Simulation summary

## monoclinic GeSnSSe in Cm, no. 8
LDA results
elastic Debye temperature: 239.1 K

## orthorhombic Ni2AuAgSr2Si4 in C222, no. 21
GGA-PBEsol results
elastic Debye temperature: 351.8 K

## orthorhombic Rh5Ru in Cmmm, no. 65
GGA-PBEsol results
elastic Debye temperature: 531.9 K

## hexagonal VTiGe in P-62m, no. 189
SevenNet-0 (machine-learned potential) results
elastic Debye temperature: 344.8 K